Computed values

Calculations on Rb₂NaCoH₆ (space group #164) ([0001], [1-100] shear strain component = +3.6%) with DFT-HSE06 yield an average nearest-neighbor distance ⟨dNN⟩ of 1.882 angstrom, a shortest Rb–neighbor distance in the first coordination shell of 2.804 angstrom and a longest Rb–neighbour distance in the first coordination sphere of 3.016 angstrom.

With DFT (LDA), we obtain for C₁₄H₁₂Ag₂F₆N₄O₄ (space group #2) a calculated Eg^dir of 2.720 eV.

With rev-vdW-DF2, we obtain for Sn₂W₂S₃Se₅ (space group #156) an average volume per atom of 22 A^3/atom.

With DFT-HSE06, we obtain for Bi₂AlS₄I (space group #12) ((001)-plane biaxial strain: -1%) a calculated Eg^dir of 2.075 eV and a median of the energy distribution of optical transitions of 4.758 eV.